Simulation summary

crystal  space group  case  method  result
Mo7Ag  P4/mmm  -  r2SCAN  a 6.300 Å; cell length c 3.192 Å; mass density 10.21 g/cm^3; average nearest-neighbour interatomic distance 2.710 Å
TiPt₃S₈ (titanium platinum sulfide)  P3̄m1, no. 164  -  r²SCAN+D3(BJ)  a 3.517 Å; cell length c 21.23 Å; mass density 6.496 g/cm^3; average nearest-neighbour interatomic distance 2.396 Å
InAlSb₂ (indium aluminum antimonide)  P3m1, no. 156  -  r2SCAN  a 4.486 Å; cell length c 7.403 Å; mass density 4.958 g/cm^3; average nearest-neighbour interatomic distance 2.719 Å; shortest Sb nearest-neighbour distance 2.681 Å; maximum distance from Sb to its first-shell neighbors 2.839 Å
ZrPtS₄ (zirconium platinum sulfide)  C2/m, no. 12  -  r²SCAN+D3(BJ)  a 6.232 Å; lattice parameter b 3.600 Å; cell length c 11.02 Å; mass density 5.567 g/cm^3; average nearest-neighbour interatomic distance 2.473 Å; average distance between Zr and its 6 nearest neighbours 2.548 Å
GaAl6P4As3  R3m  -2% biaxial strain in the (11-20) plane  PBEsol  a 3.881 Å; cell length c 66.00 Å; mass density 3.302 g/cm^3; average nearest-neighbour interatomic distance 2.359 Å; shortest Al nearest-neighbour distance 2.337 Å; maximum distance from Al to its first-shell neighbors 2.422 Å
CrRh₄CuGa₂ intermetallic  P4/mmm, no. 123  at 7.5 GPa  r2SCAN  a 4.159 Å; cell length c 5.942 Å; mass density 10.77 g/cm^3; average nearest-neighbour interatomic distance 2.555 Å; shortest Cu nearest-neighbour distance 2.557 Å; maximum distance from Cu to its first-shell neighbors 2.557 Å
Pb₄S₃Se  Pmmm, no. 47  -  r2SCAN  a 4.256 Å; lattice parameter b 6.045 Å; cell length c 8.516 Å; mass density 7.609 g/cm^3; average nearest-neighbour interatomic distance 2.993 Å; average distance between Pb and its 6 nearest neighbours 3.014 Å
BeAl2Te4  I-4  -  r2SCAN  a 5.883 Å; cell length c 11.81 Å; mass density 4.659 g/cm^3; average nearest-neighbour interatomic distance 2.528 Å; average distance between Te and its 3 nearest neighbours 2.586 Å